[HSE06 hybrid DFT] trigonal Zn3PdY3Si2 [P31m, no. 157], neutral Si vacancy, 27-atom supercell: density of states within about 0.4 eV of the Fermi level = 0.342 states/eV per atom
[DFT (PBEsol)] orthorhombic Sn7BeMn4 [Imm2, no. 44], far configuration: density of states within about 0.4 eV of the Fermi level = 0.585 states/eV per atom, spin polarisation near the Fermi level = -22.79 %, largest spin moment on one atom = 2.311 μB, interaction energy of the pair (negative for attraction) = -0.098 eV
[vdW-DF2] tetragonal BiCuAu5 [P4/mmm, no. 123], Ni incorporated on the Cu sublattice, substituted fraction x = 1/4: density of states within about 0.4 eV of the Fermi level = 0.411 states/eV per atom
[vdW-DF3-opt1] hexagonal AlTa4C3 [P63/mmc, no. 194]: density of states within about 0.4 eV of the Fermi level = 0.308 states/eV per atom
[MGGAC] trigonal Ga4CoRuSc3 [P3, no. 143], Cd incorporated on the Ga sublattice (4-fold site), substituted fraction x = 1/12: density of states within about 0.4 eV of the Fermi level = 0.527 states/eV per atom
[DFT (PBEsol)] tetragonal BiAl2Pd9 [P4/mmm, no. 123], Ag incorporated on the Pd sublattice (site 1 of 4), substituted fraction x = 1/36: density of states within about 0.4 eV of the Fermi level = 0.549 states/eV per atom
[HSE06 hybrid DFT] monoclinic Al3TiTa11C9 [Cm, no. 8], pair in the middle configuration: density of states within about 0.4 eV of the Fermi level = 0.237 states/eV per atom
[r2SCAN meta-GGA] trigonal BiInAuNi3 [P3m1, no. 156], Cd incorporated on the In sublattice, substituted fraction x = 1/6: density of states within about 0.4 eV of the Fermi level = 0.567 states/eV per atom
[DFT (PBEsol)] tetragonal PtIr6Fe [P4/mmm, no. 123]: density of states within about 0.4 eV of the Fermi level = 1.166 states/eV per atom, spin polarisation near the Fermi level = 14.26 %, largest spin moment on one atom = 2.034 μB
[BEEF-vdW] orthorhombic ordered W1.5Mo1.5Al [Pmm2, no. 25], Hf incorporated on the W sublattice (site 1 of 2), substituted fraction x = 1/12: density of states within about 0.4 eV of the Fermi level = 0.410 states/eV per atom
[r2SCAN+rVV10] tetragonal Zn2Co2Cr [I4/mmm, no. 139], neutral interstitial H atom, 25-atom supercell: density of states within about 0.4 eV of the Fermi level = 0.636 states/eV per atom
[optB86b-vdW] LiBa3Nb2O9 [P-3m1]: density of states within about 0.4 eV of the Fermi level = 0.676 states/eV per atom
[DFT (PBEsol)] rock-salt HfC [Fm-3m]: density of states within about 0.4 eV of the Fermi level = 0.143 states/eV per atom
[DFT (PBEsol)] NiAs-type CuSn: density of states within about 0.4 eV of the Fermi level = 0.334 states/eV per atom
[rev-vdW-DF2] triclinic FeAuF6 [P-1, no. 2]: density of states within about 0.4 eV of the Fermi level = 0.346 states/eV per atom, spin polarisation near the Fermi level = -11.71 %, largest spin moment on one atom = 3.443 μB
[r2SCAN+SOC] cubic AlOsMoLi [F-43m, no. 216]: density of states within about 0.4 eV of the Fermi level = 0.187 states/eV per atom
[r2SCAN meta-GGA] W4C3Si [P63/mmc], In substituting for Si, 16.7% In: density of states within about 0.4 eV of the Fermi level = 0.480 states/eV per atom
[r2SCAN+SOC] triclinic Ta2Cr2C3 [P-1, no. 2], W incorporated on the Ta sublattice, substituted fraction x = 1/10: density of states within about 0.4 eV of the Fermi level = 0.490 states/eV per atom
[DFT-LDA] AlB2-type ZrB2 [P6/mmm], La substituting for Zr, 1 in 8: density of states within about 0.4 eV of the Fermi level = 0.131 states/eV per atom
[r2SCAN+SOC] tetragonal Ni3Sb [I4/mmm, no. 139], neutral Ni vacancy (site 2 of 3), 32-atom supercell: density of states within about 0.4 eV of the Fermi level = 0.754 states/eV per atom
[HSE06 hybrid DFT] cubic Al12Mn [Im-3, no. 204], Cr incorporated on the Mn sublattice, substituted fraction x = 1/4: density of states within about 0.4 eV of the Fermi level = 0.236 states/eV per atom
[HSE06 hybrid DFT] CaYAuGe [F-43m], Si substituting for Ge, 1 in 8: density of states within about 0.4 eV of the Fermi level = 0.270 states/eV per atom
[MGGAC] tetragonal ordered Sr4As0.5P2.5 [I-4, no. 82], neutral Sr vacancy (site 2 of 2), 28-atom supercell: density of states within about 0.4 eV of the Fermi level = 0.906 states/eV per atom
[SG4] Sn2AsTe [R3m], Ge substituting for As, 1 in 7: density of states within about 0.4 eV of the Fermi level = 0.442 states/eV per atom